First-principles data

Crystal & Space group & Case & Method & Electron affinity (EA) [eV] \\
\hline
PbCrO$_{4}$B(101) & No. 62 & outermost layer O, subsurface B, Pb, 2 O, Pb and O, from the bulk band edges & hybrid DFT (HSE06) & 3.16 \\
ordered GaSb$_{0.75}$As$_{0.25}$(100) & No. 215 & outermost layer a half layer of Sb, subsurface 2 Ga, from the bulk band edges & hybrid DFT (HSE06) & 4.45 \\
MoBa$_{2}$O$_{5}$(011) & No. 1 & outermost layer O (out of BaO), subsurface O, MoO, Ba (out of BaO) and O, from the bulk band edges & hybrid DFT (HSE06) & 2.29 \\
ZnAg$_{2}$I$_{4}$(010) & No. 31 & outermost layer Ag$_{2}$I$_{2}$, subsurface Zn, from the bulk band edges & hybrid DFT (HSE06) & 3.49 \\
ZrP$_{2}$S$_{6}$(101) & No. 84 & outermost layer 2 S, subsurface S, from the bulk band edges & DFT (r2SCAN) & 4.51 \\
Al$_{2}$HgS$_{4}$(100) & No. 82 & outermost layer a half layer of S, subsurface a half layer of S and HgAl$_{2}$, from the bulk band edges & hybrid DFT (HSE06) & 4.78 \\
TiCaGeO$_{5}$(100) & No. 15 & outermost layer O, subsurface O and CaTiGeO, from the bulk band edges & hybrid DFT (HSE06) & 3.63 \\
Y2MgVO6 & P21/c & (111) surface, ending in 3 O over O, from the bulk band edges & hybrid DFT (HSE06) & 3.45 \\